r²SCAN run on tetragonal BaSr₃Ni₄Si₄ (No. 107), (100) biaxial strain, ε = +1.5% finished: softest optical mode frequency at q = 0 (negative if unstable) = 67.15 1/cm
r²SCAN run on trigonal BaAg₂Se₂ (No. 164) finished: softest optical mode frequency at q = 0 (negative if unstable) = 39.56 1/cm
r²SCAN run on orthorhombic AlNb₂C₂ (No. 71), in the unit cell of ZrNb₂C₂ finished: softest optical mode frequency at q = 0 (negative if unstable) = 85.03 1/cm
r²SCAN run on cubic HfRhCo₄ (No. 216) finished: softest optical mode frequency at q = 0 (negative if unstable) = 128.1 1/cm